[LAK with a full core hole on r2SCAN geometries] amorphous multicomponent oxide with In, Ga and Zn cations in a mole ratio of 3:2:1, O atom (neighbours Ga at 1.82 Å (which has 4 O), Zn at 1.97 Å (4 O), In at 2.07 Å (5 O)), undefected host, quenched structure no. 2, broadening width 1 eV, energies corrected to reproduce the experimental peak in ZnO (remark: not checked against measurements; a learned potential made the glass): O K-edge absorption cross section at the 1st of 2 peaks = 1.16 Mb, cross section at the 2nd of 2 maxima in the O K-edge NEXAFS = 0.35 Mb
[LAK with a full core hole on r2SCAN geometries] amorphous multicomponent oxide with In, Ga and Zn cations in a mole ratio of 2:1:3, O atom (of a hydroxyl; neighbours Zn at 2.01 Å (which has 5 O), Zn at 2.01 Å (4 O), Zn at 2.02 Å (4 O); H at 0.971 Å; 0.97 Å from the defect) at interstitial H (charge +1; as a hydroxyl; nearest metals Zn at 2.2 Å, Zn at 2.4 Å, Zn at 2.4 Å, Zn at 2.5 Å and Zn at 3.2 Å), broadened by 1 eV, energy scale aligned to the experimental peak of ZnO (remark: not checked against measurements; a learned potential made the glass; includes a lasting rearrangement of the glass): O K-edge absorption cross section at the 1st of 2 peaks = 0.98 Mb, cross section at the 2nd of 2 maxima in the O K-edge NEXAFS = 1.23 Mb
[r2SCAN with a full core hole] amorphous multicomponent oxide with In, Ga and Zn cations in a mole ratio of 2:3:1, O atom (neighbours Ga at 1.87 Å (which has 4 O), In at 2.25 Å (5 O), In at 2.25 Å (5 O), In at 2.41 Å (6 O)), undefected host, quenched structure no. 5, broadening width 1 eV, energies corrected to reproduce the experimental peak in ZnO (remark: not checked against measurements; a learned potential made the glass): O K-edge absorption cross section at the 1st of 4 peaks = 0.90 Mb, cross section at the 2nd of 4 maxima in the O K-edge NEXAFS = 1.07 Mb, O K-edge absorption cross section at the 3rd of 4 peaks = 0.50 Mb, maximum cross-section of the 4th of 4 peaks in the O K-edge absorption spectrum = 0.40 Mb
[r2SCAN with half a core hole] amorphous multicomponent oxide with In, Ga and Zn cations in a mole ratio of 2:1:1, O atom (of a hydroxyl; neighbours Ga at 1.98 Å (which has 5 O), In at 2.32 Å (5 O), In at 2.34 Å (5 O); H at 0.986 Å; 0.99 Å from the defect) at interstitial H (charge +1; as a hydroxyl; nearest metals Ga at 2.4 Å, In at 2.7 Å, In at 2.8 Å, Ga at 2.9 Å and Zn at 3.0 Å), broadened by 1 eV, energy scale aligned to the experimental peak of ZnO (remark: not checked against measurements; a learned potential made the glass): O K-edge absorption cross section at the 1st of 4 peaks = 0.63 Mb, cross section at the 2nd of 4 maxima in the O K-edge NEXAFS = 0.81 Mb, O K-edge absorption cross section at the 3rd of 4 peaks = 1.82 Mb, maximum cross-section of the 4th of 4 peaks in the O K-edge absorption spectrum = 0.45 Mb
[r2SCAN with half a core hole] a-InGaZnO₄ obtained at a quenching rate of 3 K ps⁻¹, O atom (neighbours Ga at 1.95 Å (which has 4 O), Ga at 2.00 Å (4 O), In at 2.07 Å (4 O), Zn at 2.11 Å (5 O); 2.44 Å from the defect) at an O vacancy (charge +2; the missing O was bonded to 2 In, 1 Ga and 1 Zn; nearest metals Zn at 2.0 Å, In at 2.4 Å, Ga at 2.6 Å, In at 2.8 Å and Zn at 3.2 Å), broadened by 1 eV, energy scale aligned to the experimental peak of ZnO (remark: not checked against measurements; a learned potential made the glass): O K-edge absorption cross section at the 1st of 4 peaks = 0.69 Mb, cross section at the 2nd of 4 maxima in the O K-edge NEXAFS = 1.18 Mb, O K-edge absorption cross section at the 3rd of 4 peaks = 1.01 Mb, maximum cross-section of the 4th of 4 peaks in the O K-edge absorption spectrum = 0.66 Mb
[r2SCAN with half a core hole] amorphous InZnO_x (In/Zn = 1/5), O atom (of a hydroxyl; neighbours Zn at 1.97 Å (which has 4 O), Zn at 2.09 Å (4 O), Zn at 2.22 Å (5 O); H at 0.993 Å; 0.99 Å from the defect) at interstitial H (charge +1; as a hydroxyl; nearest metals Zn at 2.3 Å, Zn at 2.4 Å, Zn at 2.5 Å, Zn at 2.5 Å and Zn at 2.8 Å), broadened by 1 eV, energy scale aligned to the experimental peak of ZnO (remark: not checked against measurements; a learned potential made the glass): peak photoabsorption cross section in the single-peaked O K-edge spectrum = 1.19 Mb
[r2SCAN with half a core hole] amorphous In-Ga oxide (In:Ga = 3:1), O atom (neighbours Ga at 1.86 Å (which has 4 O), In at 2.07 Å (6 O), In at 2.09 Å (6 O); 2.92 Å from the defect) at an O vacancy (charge +2; the missing O was bonded to 4 In; nearest metals In at 2.5 Å, In at 2.6 Å, In at 2.7 Å, In at 2.8 Å and Ga at 2.9 Å), 1 eV broadening, energy scale calibrated to ZnO's measured peak (remark: not checked against measurements; a learned potential made the glass): O K-edge absorption cross section at the 1st of 3 peaks = 0.91 Mb, cross section at the 2nd of 3 maxima in the O K-edge NEXAFS = 0.90 Mb, O K-edge absorption cross section at the 3rd of 3 peaks = 0.90 Mb
[LAK with a full core hole on r2SCAN geometries] amorphous InZnO_x (In/Zn = 1/3), O atom (neighbours Zn at 1.93 Å (which has 4 O), Zn at 1.93 Å (4 O), In at 2.02 Å (4 O)), undefected host, quenched structure no. 6, broadening width 1 eV, energies corrected to reproduce the experimental peak in ZnO (remark: not checked against measurements; a learned potential made the glass): peak photoabsorption cross section in the single-peaked O K-edge spectrum = 1.01 Mb
[LAK with a full core hole on r2SCAN geometries] amorphous Ga-Zn oxide (Ga:Zn = 2:1), O atom (neighbours Ga at 1.90 Å (which has 5 O), Zn at 1.99 Å (4 O), Zn at 2.01 Å (4 O), Zn at 2.03 Å (4 O)), defect-free, quenched sample 6, 1 eV broadening, energy scale calibrated to ZnO's measured peak (remark: not checked against measurements; a learned potential made the glass): O K-edge absorption cross section at the 1st of 3 peaks = 1.16 Mb, cross section at the 2nd of 3 maxima in the O K-edge NEXAFS = 0.64 Mb, O K-edge absorption cross section at the 3rd of 3 peaks = 0.57 Mb
[LAK with a full core hole on r2SCAN geometries] amorphous InGaO_x (In/Ga = 1/1), O atom (neighbours Ga at 1.88 Å (which has 4 O), In at 2.05 Å (4 O), In at 2.13 Å (5 O)), undefected host, quenched structure no. 7, broadening width 1 eV, energies corrected to reproduce the experimental peak in ZnO (remark: not checked against measurements; a learned potential made the glass): O K-edge absorption cross section at the 1st of 2 peaks = 1.26 Mb, cross section at the 2nd of 2 maxima in the O K-edge NEXAFS = 0.74 Mb
[r2SCAN with a full core hole] amorphous GaZnO_x (Ga/Zn = 5/1), O atom (neighbours Zn at 1.89 Å (which has 3 O), Ga at 1.91 Å (5 O), Ga at 1.94 Å (6 O)), undefected host, quenched structure no. 6, broadening width 1 eV, energies corrected to reproduce the experimental peak in ZnO (remark: not checked against measurements; a learned potential made the glass): O K-edge absorption cross section at the 1st of 4 peaks = 1.00 Mb, cross section at the 2nd of 4 maxima in the O K-edge NEXAFS = 0.78 Mb, O K-edge absorption cross section at the 3rd of 4 peaks = 0.84 Mb, maximum cross-section of the 4th of 4 peaks in the O K-edge absorption spectrum = 0.32 Mb
[r2SCAN with a full core hole] amorphous InZnO_x (In/Zn = 5/1), mean spectrum of 8 random O atoms, undefected host, quenched structure no. 1, broadening width 1 eV, energies corrected to reproduce the experimental peak in ZnO (remark: not checked against measurements; a learned potential made the glass): O K-edge absorption cross section at the 1st of 2 peaks = 1.03 Mb, cross section at the 2nd of 2 maxima in the O K-edge NEXAFS = 0.73 Mb
[r2SCAN with a full core hole] amorphous multicomponent oxide with In, Ga and Zn cations in a mole ratio of 3:1:1, O atom (neighbours Zn at 2.05 Å (which has 4 O), Zn at 2.08 Å (4 O), In at 2.10 Å (5 O), In at 2.16 Å (4 O); 2.46 Å from the defect) at an O vacancy (charge +2; the missing O was bonded to 3 In and 1 Zn; nearest metals In at 2.5 Å, In at 2.6 Å, Zn at 2.7 Å, In at 2.9 Å and In at 3.4 Å), broadened by 1 eV, energy scale aligned to the experimental peak of ZnO (remark: not checked against measurements; a learned potential made the glass): O K-edge absorption cross section at the 1st of 3 peaks = 1.18 Mb, cross section at the 2nd of 3 maxima in the O K-edge NEXAFS = 0.78 Mb, O K-edge absorption cross section at the 3rd of 3 peaks = 0.57 Mb
[r2SCAN with half a core hole] amorphous In-Ga oxide (In:Ga = 2:1), O atom (of a hydroxyl; neighbours In at 2.15 Å (which has 6 O), In at 2.16 Å (6 O); H at 0.969 Å; 0.97 Å from the defect) at interstitial H (charge +1; as a hydroxyl; nearest metals In at 2.5 Å, In at 2.6 Å, In at 2.8 Å, Ga at 2.9 Å and In at 3.0 Å), 1 eV broadening, energy scale calibrated to ZnO's measured peak (remark: not checked against measurements; a learned potential made the glass; includes a lasting rearrangement of the glass): O K-edge absorption cross section at the 1st of 3 peaks = 1.07 Mb, cross section at the 2nd of 3 maxima in the O K-edge NEXAFS = 0.89 Mb, O K-edge absorption cross section at the 3rd of 3 peaks = 0.50 Mb
[r2SCAN with a full core hole] amorphous InGaO_x (In/Ga = 1/2), O atom (of a hydroxyl; neighbours In at 2.13 Å (which has 6 O), In at 2.19 Å (5 O), In at 2.30 Å (6 O); H at 1.000 Å; 1.0 Å from the defect) at interstitial H (charge +1; as a hydroxyl; nearest metals Ga at 2.5 Å, In at 2.6 Å, In at 2.6 Å, In at 2.9 Å and In at 2.9 Å), broadened by 1 eV, energy scale aligned to the experimental peak of ZnO (remark: not checked against measurements; a learned potential made the glass; includes a lasting rearrangement of the glass): O K-edge absorption cross section at the 1st of 3 peaks = 0.64 Mb, cross section at the 2nd of 3 maxima in the O K-edge NEXAFS = 1.22 Mb, O K-edge absorption cross section at the 3rd of 3 peaks = 0.43 Mb
[r2SCAN with a full core hole] amorphous multicomponent oxide with In, Ga and Zn cations in a mole ratio of 2:2:1, O atom (neighbours Ga at 1.82 Å (which has 4 O), Ga at 2.06 Å (5 O), Zn at 2.06 Å (4 O), In at 2.25 Å (6 O)), undefected host, quenched structure no. 7, broadening width 1 eV, energies corrected to reproduce the experimental peak in ZnO (remark: not checked against measurements; a learned potential made the glass): O K-edge absorption cross section at the 1st of 4 peaks = 1.17 Mb, cross section at the 2nd of 4 maxima in the O K-edge NEXAFS = 0.75 Mb, O K-edge absorption cross section at the 3rd of 4 peaks = 0.62 Mb, maximum cross-section of the 4th of 4 peaks in the O K-edge absorption spectrum = 0.50 Mb
[r2SCAN with half a core hole] amorphous GaZnO_x (Ga/Zn = 1/1), O atom (of a hydroxyl; neighbours Zn at 1.92 Å (which has 4 O), Zn at 2.11 Å (4 O), Zn at 2.21 Å (4 O); H at 0.976 Å; 0.98 Å from the defect) at interstitial H (charge +1; as a hydroxyl; nearest metals Zn at 2.4 Å, Zn at 2.4 Å, Zn at 2.4 Å, Zn at 2.7 Å and Ga at 2.7 Å), broadened by 1 eV, energy scale aligned to the experimental peak of ZnO (remark: not checked against measurements; a learned potential made the glass): O K-edge absorption cross section at the 1st of 2 peaks = 1.20 Mb, cross section at the 2nd of 2 maxima in the O K-edge NEXAFS = 1.19 Mb
[r2SCAN with a full core hole] amorphous multicomponent oxide with In, Ga and Zn cations in a mole ratio of 1:3:2, O atom (neighbours In at 2.05 Å (which has 5 O), In at 2.08 Å (5 O), Zn at 2.22 Å (5 O)), undefected host, quenched structure no. 7, broadening width 1 eV, energies corrected to reproduce the experimental peak in ZnO (remark: not checked against measurements; a learned potential made the glass): O K-edge absorption cross section at the 1st of 3 peaks = 0.79 Mb, cross section at the 2nd of 3 maxima in the O K-edge NEXAFS = 0.79 Mb, O K-edge absorption cross section at the 3rd of 3 peaks = 0.45 Mb
[r2SCAN with half a core hole] amorphous Ga₂O₃ (a-Ga₂O₃), O atom (neighbours Ga at 1.83 Å (which has 4 O), Ga at 1.89 Å (4 O), Ga at 1.94 Å (5 O)), undefected host, quenched structure no. 6, broadening width 1 eV, energies corrected to reproduce the experimental peak in ZnO (remark: not checked against measurements; a learned potential made the glass): O K-edge absorption cross section at the 1st of 2 peaks = 1.18 Mb, cross section at the 2nd of 2 maxima in the O K-edge NEXAFS = 1.34 Mb
[r2SCAN with a full core hole] amorphous InZnO_x (In/Zn = 1/2), O atom (neighbours Zn at 2.02 Å (which has 4 O), Zn at 2.06 Å (4 O), Zn at 2.09 Å (4 O), In at 2.12 Å (5 O); 2.34 Å from the defect) at an O vacancy (charge +2; the missing O was bonded to 3 In and 2 Zn; nearest metals Zn at 2.2 Å, In at 2.4 Å, In at 2.4 Å, Zn at 2.4 Å and In at 2.6 Å), broadened by 1 eV, energy scale aligned to the experimental peak of ZnO (remark: not checked against measurements; a learned potential made the glass): O K-edge absorption cross section at the 1st of 2 peaks = 1.29 Mb, cross section at the 2nd of 2 maxima in the O K-edge NEXAFS = 0.56 Mb